ZnInGe3 [No. 8]
functional: HSE06
lowest zone-centre optic mode frequency (negative when imaginary): 37.76 1/cm

CdZn2Te3 [No. 9], biaxial ε_∥ = +1.5%, (001) plane
functional: PBEsol
lowest zone-centre optic mode frequency (negative when imaginary): 35.61 1/cm